First-principles data

Task: estimate the ωB97X-D3(BJ) result for TS(RhH(CO)3 + H2S → RhH2(SH)(CO)3, gas-phase oxidative addition) (via the spin-singlet route).
Answer: breaking S–H bond length 1.75 Å, S-H Mayer bond order (breaking bond) 0.37, bond-forming Rh···S distance 2.43 Å, Mayer's bond order for the nascent rhodium-sulfur bond 0.72, bond-forming Rh···H distance 1.63 Å and Mayer's bond order for the nascent rhodium-hydrogen bond 0.56